PBEsol predicts that the (110) surface of B2 NiAl (Pm-3m) (6.1 Å film) has a density of states N(E) averaged over approximately E$_{F}$ ± 0.2 eV of 0.488 states/eV per atom.
LDA predicts that a (10-10) slab of AuCuSb$_{2}$ (gold copper antimonide) (P-3m1) (14.8 Å thick layer) (remark: doubtful) has a density of states N(E) averaged over approximately E$_{F}$ ± 0.2 eV of 0.335 states/eV per atom.
LDA+U predicts that CuSnO$_{2}$ (copper tin oxide) (P4mm) (remark: doubtful) has a density of states N(E) averaged over approximately E$_{F}$ ± 0.2 eV of 0.432 states/eV per atom and a Fermi velocity averaged over the Fermi surface of 3.296 10⁵ m/s.
PBEsol gives the (110) surface of TaNb3 (Fm-3m) (9.3 Å film) a density of states N(E) averaged over approximately E$_{F}$ ± 0.2 eV of 1.313 states/eV per atom.
optB88-vdW predicts that a (100) slab of Ir$_{2}$B$_{3}$ (iridium boride) (C2/m) (15.7 Å thick layer) has a density of states N(E) averaged over approximately E$_{F}$ ± 0.2 eV of 0.267 states/eV per atom.
PBE predicts that a (001) slab of Ti-Mo compound TiMo (P2$_{1}$/m) (5.1 Å thick layer) has a density of states N(E) averaged over approximately E$_{F}$ ± 0.2 eV of 1.846 states/eV per atom.
PBE gives a (110) slab of fluorite-type CuAl$_{2}$ (Fm-3m) (12.3 Å thick layer) a density of states N(E) averaged over approximately E$_{F}$ ± 0.2 eV of 0.400 states/eV per atom.
r2SCAN predicts that TiMoN2 (P-6m2) has a density of states N(E) averaged over approximately E$_{F}$ ± 0.2 eV of 0.399 states/eV per atom and a Fermi velocity averaged over the Fermi surface of 4.667 10⁵ m/s.